1. Ga2SiS (space group I-42d): LDA volume 21 Å³/atom
2. monoclinic Cd2 Mg1 S3 Se1 Zn1 (space group Cm, monoclinic): PET-OMAD-S (machine-learned potential) volume 24 Å³/atom
3. orthorhombic Rh1 W1 (space group Pmma, orthorhombic), +1.2% biaxial strain in the (010) plane: r²SCAN volume 15 Å³/atom
4. cubic Ni1 Te1 Zn1 (space group F-43m, cubic): PBEsol volume 17 Å³/atom